| Compound | Symmetry | Case | lab value | Method | Result |
|---|---|---|---|---|---|
| FeRuSi2Tb2 | P-4m2 | V_Fe[0] defect, Fe-rich | - | r2SCAN+rVV10 | E_form 1.26 eV |
| HfP2O7 (hafnium pyrophosphate) | P2_1/c | - | HfP2O7 (Pa-3): density 4.278 g/cm³ (X-ray) | r2SCAN meta-GGA | ρ_calc 3.96 g cm⁻³; E_hull (compound itself excluded from the hull) -117 meV/atom; cohesive energy E_c 6.19 eV atom⁻¹ |
| BSe3Tl | Cc | - | - | a search for surface states (r2SCAN+rVV10) | calculated band gap of the surface at the semilocal level 1.03 eV |
| PbGeO3 (lead metagermanate) | R-3 | - | - | r2SCAN meta-GGA | electron DOS mass 0.95 mₑ; hole DOS mass 3.48 mₑ; minimum CB to CB+1 separation ΔE_min around the CBM 0.62 eV; m*_e along the lightest axis 0.52 mₑ; electron effective mass in the heaviest direction 0.68 mₑ; absolute CBM offset between spin channels 0.00 eV |
| CCuNb2S2 | P3m1 | - | - | r2SCAN meta-GGA | E_f -0.85 eV atom⁻¹ |
| (0001)-oriented tetradymite-type Hf2PTe2 surface | R-3m | - | - | r2SCAN+D4 | E_vac − E_F 4.99 eV |
| Mg2ZnTe3 | Cc | (010) surface | - | r2SCAN+rVV10 | semilocal EA 3.33 eV; ionisation potential from a semi-local functional 5.92 eV |
| Cu2F5Li | Cmcm | - | - | r2SCAN meta-GGA | mean atomic volume 11.9 Å3/atom |